crystal  system  theory  remark  SAM formation energy per molecule vs the unfunctionalized surface and gas-phase precursor (negative if exothermic) [eV]
pristine (111) facet of Cu  ordered monolayer of the thiol C2H6S (R-SH → RS* + ½ H2, R = ethyl), grafting density 3.64 molecules/nm², 1 per simulation cell  optB88-vdW on rev-vdW-DF2 geometries  not checked against measurements; without the metal adatoms that real thiolates bind  -1.21